First-principles data

r²SCAN gives tetragonal Al3Ru4Si [P4/mmm, no. 123] a wavelength of the reflectance dip of 590 nm and a reflectance at the dip of 22 %.
r²SCAN gives tetragonal Ag3HfSc4 [P4/mmm, no. 123] a wavelength of the reflectance dip of 480 nm and a reflectance at the dip of 40 %.
r²SCAN predicts that tetragonal AuBe3Ir2 [P4/mmm, no. 123] has a wavelength of the reflectance dip of 550 nm and a reflectance at the dip of 40 %.
r²SCAN+rVV10 gives monoclinic MoNb2Se6 [C2/m, no. 12] a wavelength of the reflectance dip of 420 nm and a reflectance at the dip of 33 %.
r²SCAN gives hexagonal CoInLa3 [P6_3/mmc, no. 194] a wavelength of the reflectance dip of 520 nm and a reflectance at the dip of 52 %.
r²SCAN gives Sr2Ag3Al5 [Ibam] a wavelength of the reflectance dip of 420 nm and a reflectance at the dip of 44 %.
r²SCAN gives orthorhombic MgRh5Sc6 [Immm, no. 71] a wavelength of the reflectance dip of 480 nm and a reflectance at the dip of 33 %.
r²SCAN predicts that BaSrGa4 [P6/mmm] has a wavelength of the reflectance dip of 540 nm and a reflectance at the dip of 24 %.